CdZnTe$_{2}$ in R$\bar{3}$m, #166 | WC (remark: doubtful: it includes the strain energy of another functional's geometry) | energy of formation -0.19 eV per atom